formula	symmetry	theory	result
Y2S6O21	P-1	r²SCAN	hole eff. mass (6° from [110]) 24 mₑ
cobalt(II) metaphosphate	C2/c	r2SCAN+U	mh* along b 9.9 mₑ; hole effective mass at 5° from the c axis 15 mₑ
BaFe2Se3	Pm	r2SCAN+rVV10	effective mass of holes in the a direction 0.46 mₑ; mh* along b 22 mₑ; hole effective mass mh* normal to the (001) plane 23 mₑ
BaPb3Br4F4	P4mm	r²SCAN	hole effective mass in the ab plane 2.0 mₑ; mh* along c 4.8 mₑ